DFT results

H2O adsorbed on Ru(10-15) precovered with 1.8 (Cp) per nm², 1.69 nm² cell
functional: r2SCAN+rVV10//rev-vdW-DF2
remark: the same calculation in rev-vdW-DF2 missed its lab check on clean surfaces; the clean surface's cell may differ in width
change in adsorption energy from the clean surface (positive if weaker): 0.19 eV